DFT results

According to transition-state theory on rev-vdW-DF2//r²SCAN+rVV10, the reaction O-H* + MoCp2H2 → O-MoH2(C5H5)* + CpH (MoCp2H2 = bis(cyclopentadienyl)dihydridomolybdenum) at a full inhibitor layer of aniline (bound by aniline + OH* → C6H6N* + H2O; 4.5 per nm²) on a-Al2O3 with a surface OH coverage of 7.2 per nm² (surface cell area 1.11 nm², p = 10 Pa) (remark: not checked against measurements; from a constrained structure, not a true saddle; one patch of a glass that a learned potential made; the slab has a lower form; with estimated vibrations) has a log k (base 10, k in s⁻¹) for the surface reaction from the adsorbed state at 250 °C of -62.7.

At the LAK on r²SCAN geometries level, an H atom (of a hydroxyl; nearest O at 0.966 and 2.39 Å; its O has Zn at 2.00 Å (which has 3 O), In at 2.20 Å (5 O), In at 2.36 Å (6 O)) at interstitial H (charge -1; as a hydroxyl; nearest metals Zn at 2.4 Å, In at 2.7 Å, In at 2.8 Å, Zn at 2.9 Å and In at 2.9 Å) in InGaZnO4 in a low-density amorphous state at 4.75 g/cm³ (remark: such values missed their lab check, which had only other elements; a learned potential made the glass; metals trap two of the electrons, and in HSE06 such forms are almost never as stable as charge +1; includes a lasting rearrangement of the glass) shows an electric quadrupole coupling constant C_Q of the ²H nucleus of 0.304 MHz and an EFG tensor asymmetry of 0.02.

According to RPBE//r²SCAN+rVV10, the etch step (*O)2SiF2 + H2O(g) + H2O(g) → (*O)SiF2(OH) + *OH + H2O(g) (H2O breaking the Si-O back bond, with a second H2O as the proton's relay; once the site has reacted with 1 HF) on (101) surface of α-cristobalite SiO2 with a single-silanol density of 4.9 nm⁻² (1.63 nm² supercell) (remark: r2SCAN+rVV10 missed its lab check on barriers; a higher saddle may lie on the way; the saddle covers only a later part of the step; the saddle covers only part of the step) has an activation energy Ea with respect to the adsorbed reactant state of 1.15 eV, an E(TS) − E(separated reactants) of 0.56 eV, an energy barrier for the back reaction from the adsorbed product complex of 0.56 eV and an effective activation energy Ea,eff (largest rise from any state to any subsequent state, desorption included) of 1.15 eV.

At the DFT (r2SCAN) level, hexagonal Ru (ruthenium metal) (P6_3/mmc) (strained along the (11-20) plane normal, no lateral cell relaxation) (remark: past the first instability in r2SCAN) shows a volume change at 12% tensile strain of 12.0 %, a volume change at 15% tensile strain of 15.0 %, a volume change at 18% tensile strain of 18.0 %, a volume change at 21% tensile strain of 21.0 % and a volume change at 24% tensile strain of 24.0 %.

According to r²SCAN on HSE06 geometries, Sn on Si's site next to interstitial Si in diamond cubic Si (Fd-3m) (charge +1, spin 1/2, about Cs symmetry, nucleus: Si with 6 Si at 2.43 to 2.77 Å and 1 Sn at 2.68 Å, part of the defect and with the most spin) (remark: this charge is never the stable one; the isotropic part lacks core polarization) has an isotropic part of the ²⁹Si hyperfine tensor of -79.4 MHz and an anisotropic ²⁹Si hyperfine constant b (A∥ = a + 2b) of -27.7 MHz.

At the hybrid DFT (HSE06) level, Fe on Si's site in 4H-SiC (P63mc) (4H polytype, charge -1, spin 5/2, on the hexagonal site of Si, about C3v symmetry, nucleus: C with 4 Si at 1.88 to 1.89 Å, 4.76 Å from the atom with the most spin, mean of 3 alike) shows a principal ¹³C hyperfine coupling constant of smallest magnitude of 1.51 MHz, a principal ¹³C hyperfine coupling constant of intermediate magnitude of 1.54 MHz, a largest-magnitude principal value of the ¹³C hyperfine tensor of 2.79 MHz and a core-polarization contribution to the ¹³C isotropic hyperfine coupling constant of -0.25 MHz.

According to DFT (r2SCAN), an O atom (neighbours Zn at 1.92 Å (which has 5 O), In at 2.01 Å (4 O), In at 2.02 Å (5 O); 3.02 Å from the defect) at an O vacancy (charge +1; the missing O was bonded to 2 In and 1 Zn; nearest metals In at 2.0 Å, In at 2.1 Å, Zn at 2.3 Å, Zn at 2.9 Å and Ga at 3.6 Å) in a-In–Ga–Zn–O with cation ratio In:Ga:Zn = 2:1:2 (remark: a learned potential made the glass; it may ionize in a larger cell; this form is never the stable one in HSE06) has a s-projected atomic spin population (PAW sphere) of 0.004 electrons and a p contribution to the atom's net spin in its projector augmented-wave (PAW) sphere of 0.034 electrons.

At the one-shot HSE06 on r²SCAN+rVV10 orbitals and geometries level, a substrate-free HfO2 film 8 cation layers thick, cut parallel to the (110) plane of the monoclinic P21/c crystal (HF coverage of 1 per 38 Å² on each side) (remark: not checked against measurements; sensitive to the arrangement of H; the k-mesh can miss a band edge) shows an electron affinity from the bulk CBM, averaged over both surfaces of 2.73 eV.

At the ωB97M-V/SMD//B3LYP-D4 level, the second transition state in the aqueous cleavage of the Y-O bond of Y(OH)2(H2O)-OY(OH)2(H2O) (a cluster model of Y2O3) by HF (3 further explicit waters, etchant at 1 mol/L, a path on which the metal first binds the new group; at this point: Y-O breaks) shows an Y(central)–O(leaving) Wiberg index of 0.09, an IAO-derived charge of the yttrium center of 1.53 e and an intrinsic atomic orbital (IAO) charge of the departing oxygen of -0.87 e.

At the RPBE ΔSCF on r²SCAN+rVV10 geometries level, an N atom (bonded to H and 2 C) of gaseous N,N'-diisopropylacetamidine (HiPr-amd) (isolated molecule) shows a N 1s core ionization energy (vacuum-level reference, calibrated using one measured peak) of 404.63 eV and a N 1s chemical shift referenced to the nitrogen atom bonded to 3 H in the free NH3 molecule of -0.89 eV.

At the DFT (r2SCAN) level, the fcc Cu Σ17(410)[001] STGB with a solute Mn atom (substitutional at the most compressed Cu site, one solute per 0.79 nm²) (remark: this method missed its lab check) shows an E_seg relative to a substitutional site in bulk Cu (negative if bound) of 0.40 eV.

According to rev-vdW-DF2, the loss of one H atom from adsorbed CH2CHCCH to the Mo(321) surface, leaving CH2CHCC* and H* (remark: not checked against measurements) has a ΔrE for separately adsorbed species of -0.11 eV.

According to CCSD(T)//ωB97X-D3(BJ), the gas-phase ion-pair formation e⁻ + EtPO3H2 → CH2P(O)(OH)2⁻ + CH3⁺ + e⁻ (parent molecule: ethylphosphonic acid) (remark: not checked against measurements) has a 0 K thermochemical threshold energy of 11.77 eV.

At the ωB97M-V//ωB97X-D3(BJ) level, the gas-phase ion-pair dissociation e⁻ + AlClI → AlI⁺ + Cl⁻ + e⁻ (remark: not checked against measurements) shows a 0 K thermochemical threshold energy of 8.13 eV.

According to harmonic transition-state theory on rev-vdW-DF2, the reaction C6H6* → CHCHCHCHCHCH* on Co(0001) (remark: this method missed its lab check on barriers) has a log10(kf/s⁻¹) at 200 °C of 2.9, a log10(kf/s⁻¹) at 300 °C of 4.6, a log10(kf/s⁻¹) at 400 °C of 5.7, a log₁₀ of the backward rate constant kb (s⁻¹) at 300 °C of 9.6 and a log10 of the reactive uptake coefficient per gas-surface collision at T = 300 °C of 0.0.

According to DFT-PBEsol, a stack of amorphous HfO2 between TiN(001) electrodes with 5.2 more O per nm² (interface 1) (remark: one small model of the interface; the same calculation in HSE06 failed its lab check) has an electron injection barrier from the gate Fermi level into the oxide conduction band of 2.09 eV.

At the ωB97M-V/C-PCM//B3LYP-D4 level, Si–N bond cleavage in Si(NH2)(OH)2-NHSiH3 (silicon nitride cluster model) via acid hydrolysis with aqueous H3O⁺ (associative pathway, 3 additional explicit waters, etchant concentration 1 mol/L) (remark: this method missed its lab check) shows a TS4 Gibbs energy ΔG referenced to the separate reactants at 25 °C (Si–N bond rupture) of -33.5 kJ/mol and a Gibbs free energy of the product complex relative to the separated reactants at 25 °C of -59.4 kJ/mol.

At the ωB97X-D3(BJ) level, the transition state of the gas-phase reaction MoOF4 + Si(CH3)(OSiH3)3 → Mo(OSi(OSiH3)3)(CH3)F4 (singlet path; second reactant: a molecular model of a methyl; surface modeled: a low-k organosilicate) shows a magnitude of the imaginary wavenumber of 260 1/cm, a length of the additional Mo-Si bond between the two reactants of 2.90 Å, a MBO of the extra Mo–Si bond between the two reactants of 0.18 and a Hirshfeld fragment charge (first reactant) of -0.04 e.

According to harmonic transition-state theory on r²SCAN+rVV10//rev-vdW-DF2, the surface reaction CH3C(O)CC(CH3)O* + O* ⟶ CH3C(O)CC(CH2)O* + OH* on the Ir(211) slab (remark: the same calculation in rev-vdW-DF2 missed its lab check on barriers) has a log10(kf/s⁻¹) at 200 °C, per site at unit coverages of -2.3, a log10(kf/s⁻¹) at 300 °C, per site at unit coverages of 0.2, a log10(kf/s⁻¹) at 400 °C, per site at unit coverages of 2.0 and a log10(k_rev/s⁻¹) at 300 °C, per site at unit coverages of 0.2.

According to r²SCAN+rVV10, a freestanding (011)-oriented ZrO2 thin film 8 cation layers thick, cut from the ferroelectric orthorhombic Pca2_1 phase (clean slab at +3% equibiaxial strain, polar axis along [001], surfaces named for the initial (as-cut) polarization direction) (remark: not checked against measurements; the film left that phase as it relaxed, and what it became depends on the search) has a surface excess energy per unit area, averaged over both sides and referenced to the equally strained crystal of 1.568 J m-2, a ΔE vs. unstrained bulk m-phase (P21/c) of 587.4 meV per cation and a vacuum level difference between the polar faces (positive minus negative) of 0.00 eV.

At the LAK on r²SCAN geometries level, a Zn atom (bonded to 3 O and 1 H; to 4 O without the defect; 1.93 Å from the defect) at an O vacancy holding one H (charge -1; as H on metal; the missing O was bonded to 2 In, 1 Ga and 1 Zn; nearest metals In at 2.0 Å, Zn at 2.0 Å, Ga at 2.5 Å, In at 2.6 Å and Zn at 3.1 Å) in a-In–Ga–Zn–O with cation ratio In:Ga:Zn = 1:3:6 (remark: such values missed their lab check; a learned potential made the glass; the structure isn't a minimum in HSE06; metals trap two of the electrons, and in HSE06 such forms are almost never as stable as charge +1; includes a lasting rearrangement of the glass) shows a QCC C_Q for Zn-67 of 42.3 MHz.

According to rev-vdW-DF2, a bilayer of H-WSTe (S-W-Te from the bottom) on MoSe2 midway between AbA BaB and AbA CbC stacking (anion positions in capital letters, lowest plane first, strained to remove the lattice mismatch) (remark: not checked against measurements; sensitive to the choice of valence shells) has a ΔE relative to AbA BaB stacking of 19.67 meV per unit cell and a van der Waals gap (distance between facing atomic planes) of 3.190 Å.

At the PBE0-D3(BJ)//ωB97X-D3(BJ) level, the ionizing collision of an electron with a free BFBr molecule producing BF + Br⁺ + 2e (remark: not checked against measurements) shows a 0 K thermochemical threshold energy of 14.15 eV.

At the RPBE + transition-state theory with r²SCAN vibrations level, tetragonal Hf2Si (dihafnium silicide) (I4/mcm) (stoichiometric compound) (remark: the same calculation in r2SCAN missed its lab check on diffusion in compounds; a lower path may exist) shows an Arrhenius activation energy of the basal-plane mass-transport diffusion coefficient of Hf (not the tracer coefficient) at 300 °C of 5.35 eV, a lg(D⊥c/(cm²/s)) of Hf, net-transport non-tracer diffusivity, T = 100 °C of -72.5, a lg(D⊥c/(cm²/s)) of Hf, net-transport non-tracer diffusivity, T = 300 °C of -47.3 and a lg(D⊥c/(cm²/s)) of Hf, net-transport non-tracer diffusivity, T = 400 °C of -40.3.